DFT results

Q: What does r2SCAN+rVV10 give for Sr3SbBr3 (Pm-3m)?
A: The magnetic moment is 0.00 μB/atom.

Task: estimate the r2SCAN+rVV10 result for GdReO4I2 (I-4m2).
Answer: magnetic moment 0.00 μB/atom